First-principles data

- W3S2Se2Te2 (space group P3m1), P3m1 order with 4% unlike pairs: DFT-LDA (remark: doubtful: it includes the strain energy of another functional's geometry) energy relative to the P3m1 order with 0% unlike pairs -3.440 meV/atom